Computed values

perovskite-type TmRh3B by r²SCAN -> bulk modulus 201 GPa
Sr3BiBr3 in I4132 by r2SCAN+rVV10 -> bulk modulus 19 GPa
Sc4TiN5 in R-3m by r2SCAN+rVV10 -> bulk modulus 233 GPa
AgMg2AlS4 in Pmn21 by r2SCAN+rVV10 -> bulk modulus 66 GPa
alpha-AgVO3 in C2/c by r2SCAN+U -> bulk modulus 42 GPa
Bi2O2(SO4) in Pnma by r2SCAN+rVV10 -> bulk modulus 113 GPa
Pr2NiGe3 in P6/mmm by r²SCAN -> bulk modulus 91 GPa
2H-BaMnO3 in P63/mmc by r2SCAN+U -> bulk modulus 93 GPa
Sc5Ir4Si10 in P4/mbm by r²SCAN -> bulk modulus 153 GPa
Sc4Ga2O in I4/mmm by r²SCAN -> bulk modulus 94 GPa
CaMnC in P4/nmm by r2SCAN+rVV10 -> bulk modulus 72 GPa
Sc4ZrN5 in Immm by r²SCAN -> bulk modulus 224 GPa